When mobile electrons in alpha-germanium monotelluride is calculated with r²SCAN+SOC (remark: The undoped crystal's own electrons and holes change the coefficient by 10 μV/K or more up to 10¹⁸ per cm³ at 600 K and up to 10¹⁹ at 900 K, and the second set's often at heavier doping and lower temperature too. Those values hang on the gap, and on giving electrons and holes the same relaxation time. r2SCAN usually makes a gap too narrow. HSE06 gives these bands a gap of 0.61 eV), the Seebeck coefficient S at T = 900 K and doping concentration 1e+18 cm⁻³ is -44 μV K⁻¹, the Seebeck coefficient S at T = 900 K and doping concentration 1e+19 cm⁻³ is -263 μV K⁻¹, the Seebeck coefficient S at T = 900 K and doping concentration 1e+20 cm⁻³ is -303 μV K⁻¹ and the Seebeck coefficient S at T = 900 K and doping concentration 1e+21 cm⁻³ is -179 μV K⁻¹.
We ran r²SCAN+SOC on electrons in Na2HgO2 (I4/mmm) and found that its Seebeck coefficient S at T = 900 K and doping concentration 1e+18 cm⁻³ is -709 μV K⁻¹, its Seebeck coefficient S at T = 900 K and doping concentration 1e+19 cm⁻³ is -511 μV K⁻¹, its Seebeck coefficient S at T = 900 K and doping concentration 1e+20 cm⁻³ is -313 μV K⁻¹ and its Seebeck coefficient S at T = 900 K and doping concentration 1e+21 cm⁻³ is -120 μV K⁻¹.
We ran r²SCAN+SOC on holes in Mg3HfTi2N6 (C2/m, no. 12) (remark: The undoped crystal's own electrons and holes change the coefficient by 10 μV/K or more up to 10¹⁹ per cm³ at 900 K, and the second set's often at heavier doping and lower temperature too. Those values hang on the gap, and on giving electrons and holes the same relaxation time. r2SCAN usually makes a gap too narrow. HSE06 gives these bands a gap of 1.49 eV) and found that its Seebeck coefficient S at T = 900 K and doping concentration 1e+18 cm⁻³ is 248 μV K⁻¹, its Seebeck coefficient S at T = 900 K and doping concentration 1e+19 cm⁻³ is 494 μV K⁻¹, its Seebeck coefficient S at T = 900 K and doping concentration 1e+20 cm⁻³ is 315 μV K⁻¹ and its Seebeck coefficient S at T = 900 K and doping concentration 1e+21 cm⁻³ is 156 μV K⁻¹.
We ran HSE06+SOC on mobile electrons in LiYCu2P2 (P-3m1, no. 164) and found that its Seebeck coefficient S at T = 900 K and doping concentration 1e+18 cm⁻³ is -22 μV K⁻¹, its Seebeck coefficient S at T = 900 K and doping concentration 1e+19 cm⁻³ is -23 μV K⁻¹, its Seebeck coefficient S at T = 900 K and doping concentration 1e+20 cm⁻³ is -33 μV K⁻¹ and its Seebeck coefficient S at T = 900 K and doping concentration 1e+21 cm⁻³ is -48 μV K⁻¹.
When holes in C7H5NO5Sr (P-1) is calculated with r²SCAN+SOC (remark: The holes are so heavy that they may hop rather than move in bands, which the calculation assumes), the Seebeck coefficient S at T = 900 K and doping concentration 1e+18 cm⁻³ is 822 μV K⁻¹, the Seebeck coefficient S at T = 900 K and doping concentration 1e+19 cm⁻³ is 624 μV K⁻¹, the Seebeck coefficient S at T = 900 K and doping concentration 1e+20 cm⁻³ is 425 μV K⁻¹ and the Seebeck coefficient S at T = 900 K and doping concentration 1e+21 cm⁻³ is 228 μV K⁻¹.
We ran r²SCAN+SOC on holes in BaCaGa4O8 (Imm2) and found that its Seebeck coefficient S at T = 900 K and doping concentration 1e+18 cm⁻³ is 844 μV K⁻¹, its Seebeck coefficient S at T = 900 K and doping concentration 1e+19 cm⁻³ is 646 μV K⁻¹, its Seebeck coefficient S at T = 900 K and doping concentration 1e+20 cm⁻³ is 448 μV K⁻¹ and its Seebeck coefficient S at T = 900 K and doping concentration 1e+21 cm⁻³ is 255 μV K⁻¹.
We ran r²SCAN+SOC on holes in InGeSe3 (P-31m, no. 162) (remark: The undoped crystal's own electrons and holes change the coefficient by 10 μV/K or more up to 10¹⁸ per cm³ at 900 K, and the second set's often at heavier doping and lower temperature too. Those values hang on the gap, and on giving electrons and holes the same relaxation time. r2SCAN usually makes a gap too narrow. HSE06 gives these bands a gap of 1.38 eV) and found that its Seebeck coefficient S at T = 900 K and doping concentration 1e+18 cm⁻³ is 664 μV K⁻¹, its Seebeck coefficient S at T = 900 K and doping concentration 1e+19 cm⁻³ is 528 μV K⁻¹, its Seebeck coefficient S at T = 900 K and doping concentration 1e+20 cm⁻³ is 332 μV K⁻¹ and its Seebeck coefficient S at T = 900 K and doping concentration 1e+21 cm⁻³ is 144 μV K⁻¹.
We ran HSE06+SOC on electrons in Sr2MgTeO6 (C2/m) and found that its Seebeck coefficient S at T = 900 K and doping concentration 1e+18 cm⁻³ is -528 μV K⁻¹, its Seebeck coefficient S at T = 900 K and doping concentration 1e+19 cm⁻³ is -332 μV K⁻¹ and its Seebeck coefficient S at T = 900 K and doping concentration 1e+20 cm⁻³ is -151 μV K⁻¹.
We ran HSE06+SOC on holes in Ba2LaAg5Se6 (C2/m, no. 12) and found that its Seebeck coefficient S at T = 900 K and doping concentration 1e+18 cm⁻³ is 644 μV K⁻¹, its Seebeck coefficient S at T = 900 K and doping concentration 1e+19 cm⁻³ is 446 μV K⁻¹, its Seebeck coefficient S at T = 900 K and doping concentration 1e+20 cm⁻³ is 258 μV K⁻¹ and its Seebeck coefficient S at T = 900 K and doping concentration 1e+21 cm⁻³ is 119 μV K⁻¹.
When electrons in LiTbGe (P-62m) is calculated with r²SCAN+SOC (remark: The undoped crystal's own electrons and holes change the coefficient by 10 μV/K or more up to 10¹⁹ per cm³ at 300 K, up to 10²⁰ at 600 K and up to 10²⁰ at 900 K, and the second set's often at heavier doping and lower temperature too. Those values hang on the overlap, and on giving electrons and holes the same relaxation time. r2SCAN can close a real gap. In the DFT code and without spin-orbit coupling, HSE06 gives these bands no gap), the Seebeck coefficient S at T = 900 K and doping concentration 1e+18 cm⁻³ is -29 μV K⁻¹, the Seebeck coefficient S at T = 900 K and doping concentration 1e+19 cm⁻³ is -31 μV K⁻¹, the Seebeck coefficient S at T = 900 K and doping concentration 1e+20 cm⁻³ is -52 μV K⁻¹ and the Seebeck coefficient S at T = 900 K and doping concentration 1e+21 cm⁻³ is -39 μV K⁻¹.
When holes in LaWBO6 (P2_1, no. 4) is calculated with r²SCAN+SOC, the Seebeck coefficient S at T = 900 K and doping concentration 1e+18 cm⁻³ is 856 μV K⁻¹, the Seebeck coefficient S at T = 900 K and doping concentration 1e+19 cm⁻³ is 658 μV K⁻¹, the Seebeck coefficient S at T = 900 K and doping concentration 1e+20 cm⁻³ is 460 μV K⁻¹ and the Seebeck coefficient S at T = 900 K and doping concentration 1e+21 cm⁻³ is 262 μV K⁻¹.
We ran r²SCAN+SOC on electrons in CsMo3S3 (P63/m) (remark: The undoped crystal's own electrons and holes change the coefficient by 10 μV/K or more up to 10²⁰ per cm³ at 300 K, up to 10²⁰ at 600 K and up to 10²⁰ at 900 K, and the second set's often at heavier doping and lower temperature too. Those values hang on the gap, and on giving electrons and holes the same relaxation time. r2SCAN usually makes a gap too narrow. HSE06 gives these bands a gap of 0.02 eV) and found that its Seebeck coefficient S at T = 900 K and doping concentration 1e+18 cm⁻³ is -3 μV K⁻¹, its Seebeck coefficient S at T = 900 K and doping concentration 1e+19 cm⁻³ is -3 μV K⁻¹, its Seebeck coefficient S at T = 900 K and doping concentration 1e+20 cm⁻³ is 0 μV K⁻¹ and its Seebeck coefficient S at T = 900 K and doping concentration 1e+21 cm⁻³ is -20 μV K⁻¹.
When holes in Sb2OTe2 (C2/m) is calculated with HSE06+SOC, the Seebeck coefficient S at T = 900 K and doping concentration 1e+18 cm⁻³ is -125 μV K⁻¹, the Seebeck coefficient S at T = 900 K and doping concentration 1e+19 cm⁻³ is -76 μV K⁻¹, the Seebeck coefficient S at T = 900 K and doping concentration 1e+20 cm⁻³ is 207 μV K⁻¹ and the Seebeck coefficient S at T = 900 K and doping concentration 1e+21 cm⁻³ is 102 μV K⁻¹.
We ran HSE06+SOC on mobile electrons in Ba3SnO5 (I4/mcm, no. 140) and found that its Seebeck coefficient S at T = 900 K and doping concentration 1e+18 cm⁻³ is -534 μV K⁻¹, its Seebeck coefficient S at T = 900 K and doping concentration 1e+19 cm⁻³ is -338 μV K⁻¹ and its Seebeck coefficient S at T = 900 K and doping concentration 1e+20 cm⁻³ is -157 μV K⁻¹.
When holes in Ba2TiSnO6 (Fm-3m, no. 225) is calculated with r²SCAN+SOC, the Seebeck coefficient S at T = 900 K and doping concentration 1e+18 cm⁻³ is 847 μV K⁻¹, the Seebeck coefficient S at T = 900 K and doping concentration 1e+19 cm⁻³ is 649 μV K⁻¹, the Seebeck coefficient S at T = 900 K and doping concentration 1e+20 cm⁻³ is 451 μV K⁻¹ and the Seebeck coefficient S at T = 900 K and doping concentration 1e+21 cm⁻³ is 254 μV K⁻¹.
When holes in ZrSiO4 (I41/amd) is calculated with HSE06+SOC, the Seebeck coefficient S at T = 900 K and doping concentration 1e+18 cm⁻³ is 827 μV K⁻¹, the Seebeck coefficient S at T = 900 K and doping concentration 1e+19 cm⁻³ is 629 μV K⁻¹, the Seebeck coefficient S at T = 900 K and doping concentration 1e+20 cm⁻³ is 432 μV K⁻¹ and the Seebeck coefficient S at T = 900 K and doping concentration 1e+21 cm⁻³ is 246 μV K⁻¹.
We ran r²SCAN+SOC on holes in LaMg3As3 (P6_3/mmc, no. 194) (remark: The undoped crystal's own electrons and holes change the coefficient by 10 μV/K or more up to 10¹⁸ per cm³ at 900 K, and the second set's often at heavier doping and lower temperature too. Those values hang on the gap, and on giving electrons and holes the same relaxation time. r2SCAN usually makes a gap too narrow. HSE06 gives these bands a gap of 1.20 eV) and found that its Seebeck coefficient S at T = 900 K and doping concentration 1e+18 cm⁻³ is 247 μV K⁻¹, its Seebeck coefficient S at T = 900 K and doping concentration 1e+19 cm⁻³ is 510 μV K⁻¹, its Seebeck coefficient S at T = 900 K and doping concentration 1e+20 cm⁻³ is 326 μV K⁻¹ and its Seebeck coefficient S at T = 900 K and doping concentration 1e+21 cm⁻³ is 164 μV K⁻¹.
We ran r²SCAN+SOC on mobile electrons in SrCF (C2/m, no. 12) and found that its Seebeck coefficient S at T = 900 K and doping concentration 1e+18 cm⁻³ is -718 μV K⁻¹, its Seebeck coefficient S at T = 900 K and doping concentration 1e+19 cm⁻³ is -519 μV K⁻¹, its Seebeck coefficient S at T = 900 K and doping concentration 1e+20 cm⁻³ is -324 μV K⁻¹ and its Seebeck coefficient S at T = 900 K and doping concentration 1e+21 cm⁻³ is -148 μV K⁻¹.
We ran r²SCAN+SOC on mobile electrons in K2Li(NH2)3 (P4_2/m, no. 84) and found that its Seebeck coefficient S at T = 900 K and doping concentration 1e+18 cm⁻³ is -556 μV K⁻¹, its Seebeck coefficient S at T = 900 K and doping concentration 1e+19 cm⁻³ is -359 μV K⁻¹ and its Seebeck coefficient S at T = 900 K and doping concentration 1e+20 cm⁻³ is -174 μV K⁻¹.
When holes in Zn2GeSiN4 (P21) is calculated with HSE06+SOC, the Seebeck coefficient S at T = 900 K and doping concentration 1e+18 cm⁻³ is 848 μV K⁻¹, the Seebeck coefficient S at T = 900 K and doping concentration 1e+19 cm⁻³ is 650 μV K⁻¹, the Seebeck coefficient S at T = 900 K and doping concentration 1e+20 cm⁻³ is 452 μV K⁻¹ and the Seebeck coefficient S at T = 900 K and doping concentration 1e+21 cm⁻³ is 257 μV K⁻¹.
We ran r²SCAN+SOC on mobile electrons in C10H26IKN2O6 (P-1, no. 2) and found that its Seebeck coefficient S at T = 900 K and doping concentration 1e+18 cm⁻³ is -780 μV K⁻¹, its Seebeck coefficient S at T = 900 K and doping concentration 1e+19 cm⁻³ is -581 μV K⁻¹, its Seebeck coefficient S at T = 900 K and doping concentration 1e+20 cm⁻³ is -383 μV K⁻¹ and its Seebeck coefficient S at T = 900 K and doping concentration 1e+21 cm⁻³ is -182 μV K⁻¹.
We ran HSE06+SOC on mobile electrons in stannite Cu2BeSnS4 and found that its Seebeck coefficient S at T = 900 K and doping concentration 1e+18 cm⁻³ is -567 μV K⁻¹, its Seebeck coefficient S at T = 900 K and doping concentration 1e+19 cm⁻³ is -377 μV K⁻¹, its Seebeck coefficient S at T = 900 K and doping concentration 1e+20 cm⁻³ is -214 μV K⁻¹ and its Seebeck coefficient S at T = 900 K and doping concentration 1e+21 cm⁻³ is -86 μV K⁻¹.
We ran HSE06+SOC on mobile electrons in GeSi3 (P-4m2, no. 115) and found that its Seebeck coefficient S at T = 900 K and doping concentration 1e+18 cm⁻³ is -530 μV K⁻¹, its Seebeck coefficient S at T = 900 K and doping concentration 1e+19 cm⁻³ is -414 μV K⁻¹, its Seebeck coefficient S at T = 900 K and doping concentration 1e+20 cm⁻³ is -237 μV K⁻¹ and its Seebeck coefficient S at T = 900 K and doping concentration 1e+21 cm⁻³ is -109 μV K⁻¹.
When holes in CuAlCOCl4 (P-1, no. 2) is calculated with HSE06+SOC (remark: The holes are so heavy that they may hop rather than move in bands, which the calculation assumes), the Seebeck coefficient S at T = 900 K and doping concentration 1e+18 cm⁻³ is 828 μV K⁻¹, the Seebeck coefficient S at T = 900 K and doping concentration 1e+19 cm⁻³ is 630 μV K⁻¹, the Seebeck coefficient S at T = 900 K and doping concentration 1e+20 cm⁻³ is 431 μV K⁻¹ and the Seebeck coefficient S at T = 900 K and doping concentration 1e+21 cm⁻³ is 232 μV K⁻¹.
When mobile electrons in Y2Hf2O5Se2 (I4/mmm, no. 139) is calculated with HSE06+SOC, the Seebeck coefficient S at T = 900 K and doping concentration 1e+18 cm⁻³ is -626 μV K⁻¹, the Seebeck coefficient S at T = 900 K and doping concentration 1e+19 cm⁻³ is -429 μV K⁻¹, the Seebeck coefficient S at T = 900 K and doping concentration 1e+20 cm⁻³ is -241 μV K⁻¹ and the Seebeck coefficient S at T = 900 K and doping concentration 1e+21 cm⁻³ is -88 μV K⁻¹.
When holes in cubic rubidium magnesium fluoride is calculated with HSE06+SOC, the Seebeck coefficient S at T = 900 K and doping concentration 1e+18 cm⁻³ is 931 μV K⁻¹, the Seebeck coefficient S at T = 900 K and doping concentration 1e+19 cm⁻³ is 733 μV K⁻¹, the Seebeck coefficient S at T = 900 K and doping concentration 1e+20 cm⁻³ is 535 μV K⁻¹ and the Seebeck coefficient S at T = 900 K and doping concentration 1e+21 cm⁻³ is 337 μV K⁻¹.
When holes in SbO2F (Cc, no. 9) is calculated with r²SCAN+SOC (remark: The holes are so heavy that they may hop rather than move in bands, which the calculation assumes), the Seebeck coefficient S at T = 900 K and doping concentration 1e+18 cm⁻³ is 904 μV K⁻¹, the Seebeck coefficient S at T = 900 K and doping concentration 1e+19 cm⁻³ is 706 μV K⁻¹, the Seebeck coefficient S at T = 900 K and doping concentration 1e+20 cm⁻³ is 507 μV K⁻¹ and the Seebeck coefficient S at T = 900 K and doping concentration 1e+21 cm⁻³ is 310 μV K⁻¹.
We ran HSE06+SOC on electrons in Sr3CaO4 (Pm-3m) and found that its Seebeck coefficient S at T = 900 K and doping concentration 1e+18 cm⁻³ is -662 μV K⁻¹, its Seebeck coefficient S at T = 900 K and doping concentration 1e+19 cm⁻³ is -464 μV K⁻¹, its Seebeck coefficient S at T = 900 K and doping concentration 1e+20 cm⁻³ is -269 μV K⁻¹ and its Seebeck coefficient S at T = 900 K and doping concentration 1e+21 cm⁻³ is -102 μV K⁻¹.
When mobile electrons in Cu3TaSe2S2 (Cmm2, no. 35) is calculated with r²SCAN+SOC, the Seebeck coefficient S at T = 900 K and doping concentration 1e+18 cm⁻³ is -748 μV K⁻¹, the Seebeck coefficient S at T = 900 K and doping concentration 1e+19 cm⁻³ is -549 μV K⁻¹, the Seebeck coefficient S at T = 900 K and doping concentration 1e+20 cm⁻³ is -351 μV K⁻¹ and the Seebeck coefficient S at T = 900 K and doping concentration 1e+21 cm⁻³ is -156 μV K⁻¹.
When mobile electrons in BaSrHfZrO6 (P2_1, no. 4) is calculated with HSE06+SOC, the Seebeck coefficient S at T = 900 K and doping concentration 1e+18 cm⁻³ is -680 μV K⁻¹, the Seebeck coefficient S at T = 900 K and doping concentration 1e+19 cm⁻³ is -482 μV K⁻¹, the Seebeck coefficient S at T = 900 K and doping concentration 1e+20 cm⁻³ is -292 μV K⁻¹ and the Seebeck coefficient S at T = 900 K and doping concentration 1e+21 cm⁻³ is -133 μV K⁻¹.
When electrons in ZnBeTe2 (Pmn21) is calculated with HSE06+SOC, the Seebeck coefficient S at T = 900 K and doping concentration 1e+18 cm⁻³ is -718 μV K⁻¹, the Seebeck coefficient S at T = 900 K and doping concentration 1e+19 cm⁻³ is -520 μV K⁻¹, the Seebeck coefficient S at T = 900 K and doping concentration 1e+20 cm⁻³ is -325 μV K⁻¹ and the Seebeck coefficient S at T = 900 K and doping concentration 1e+21 cm⁻³ is -144 μV K⁻¹.
We ran r²SCAN+SOC on holes in Ba2CaP2 (P2_1/c, no. 14) and found that its Seebeck coefficient S at T = 900 K and doping concentration 1e+18 cm⁻³ is 775 μV K⁻¹, its Seebeck coefficient S at T = 900 K and doping concentration 1e+19 cm⁻³ is 577 μV K⁻¹, its Seebeck coefficient S at T = 900 K and doping concentration 1e+20 cm⁻³ is 379 μV K⁻¹ and its Seebeck coefficient S at T = 900 K and doping concentration 1e+21 cm⁻³ is 181 μV K⁻¹.